Simulation summary

Crystal  Space group  System  Theory  Remark  Result
YPt5Pd2  Pbam  Cu substituting for Pd, 1 in 8  hybrid DFT (HSE06)  -  density of states within about 0.4 eV of the Fermi energy 0.615 states/eV per atom
Cs2WClBr5  I4mm  Rb substituting for Cs, 1 in 8  DFT (LDA)  -  density of states within about 0.4 eV of the Fermi energy 0.835 states/eV per atom
Al3 Ga1 Hf2  R-3m  -  DFT (PBEsol)  -  density of states within about 0.4 eV of the Fermi energy 0.361 states/eV per atom
B2 Ir5 Sc2 Si1  P4/mbm  neutral scandium vacancy, 40-atom cell  MVS  -  density of states within about 0.4 eV of the Fermi energy 0.243 states/eV per atom
Ba2 Ga7 Sn1  C222  -  DFT (PBEsol)  -  density of states within about 0.4 eV of the Fermi energy 0.289 states/eV per atom
PuSe (plutonium monoselenide)  Fm-3m  hafnium substituting for plutonium, 1 in 16  DFT (r2SCAN)  -  density of states within about 0.4 eV of the Fermi energy 1.220 states/eV per atom; spin polarization P close to the Fermi level 80.60 %; net magnetic moment of the simulation cell (spin only) 85.87 Bohr magnetons; highest spin magnetic moment among all atomic sites 5.235 Bohr magnetons
Ag1 Al3 Cu4  P3m1  gold substituting for copper (next to 6 Al and 6 Cu), 6.25% Au  hybrid DFT (HSE06)  -  density of states within about 0.4 eV of the Fermi energy 0.230 states/eV per atom
Co4 Ga3 Mn1  Pmmm  -  DFT (PBEsol)  -  density of states within about 0.4 eV of the Fermi energy 0.621 states/eV per atom; spin polarization P close to the Fermi level 31.23 %; highest spin magnetic moment among all atomic sites 2.923 Bohr magnetons
2H-niobium disulfide  -  phosphorus substituting for sulfur, 6.25% P  HSE06+D3(BJ)  doubtful: the cells may differ in a second way, such as a distortion that only some of them made, so their differences needn't come from the stated change  density of states within about 0.4 eV of the Fermi energy 0.376 states/eV per atom
La4PdPS2  P2/m  -  MS1  -  density of states within about 0.4 eV of the Fermi energy 0.644 states/eV per atom
Al7 Cu2 Ni1 Pt2  Cm  -  hybrid DFT (HSE06)  -  density of states within about 0.4 eV of the Fermi energy 0.357 states/eV per atom
As1 Ge3 La8 Te4  R-3m  chlorine substituting for tellurium (site 2 of 2), 1 in 8  DFT (r2SCAN)  -  density of states within about 0.4 eV of the Fermi energy 0.282 states/eV per atom
TaIrAl  P-62m  -  rev-vdW-DF2  -  density of states within about 0.4 eV of the Fermi energy 0.431 states/eV per atom
Ir2 Lu2 O7  Fd-3m  neutral oxygen vacancy (next to 2 Ir), 44-atom cell  DFT (r2SCAN)  -  density of states within about 0.4 eV of the Fermi energy 0.469 states/eV per atom
Co2 Cu2 Se8 Sn1 Ti1  C2/m  -  DFT (r2SCAN)  -  density of states within about 0.4 eV of the Fermi energy 0.311 states/eV per atom
Si5C  P2/m  Sb substituting for Si (site 3 of 5), 1 in 20  DFT (LDA)  -  density of states within about 0.4 eV of the Fermi energy 0.124 states/eV per atom
Co3 Cu1 Ta1 Ti1  R3m  zirconium substituting for titanium, 1 in 4  BEEF-vdW  -  density of states within about 0.4 eV of the Fermi energy 1.338 states/eV per atom
RhPt2Cu2Ni3  C2/m  -  HISS  -  density of states within about 0.4 eV of the Fermi energy 0.591 states/eV per atom
Au1 Be12  I4/mmm  -  N12  -  density of states within about 0.4 eV of the Fermi energy 0.234 states/eV per atom
Cu4 Li1 Zn4  I4/mmm  -  DFT (PBEsol)  -  density of states within about 0.4 eV of the Fermi energy 0.268 states/eV per atom
Ti4ZnN2  Cmcm  -  mBEEF  -  density of states within about 0.4 eV of the Fermi energy 0.439 states/eV per atom
Hf2 Ir2 La1  I4/mmm  platinum substituting for iridium, 5.56% Pt  DFT (r2SCAN)  -  density of states within about 0.4 eV of the Fermi energy 0.774 states/eV per atom
C4 Hf1 Nb5  P-1  neutral native hafnium interstitial, 30-atom cell  DFT (PBEsol)  doubtful: it relaxed to a cell whose proportions differ from the given one's by over 8%  density of states within about 0.4 eV of the Fermi energy 0.402 states/eV per atom
As1 Hf8 Ni4 P3  Cm  -  OFR2  -  density of states within about 0.4 eV of the Fermi energy 0.621 states/eV per atom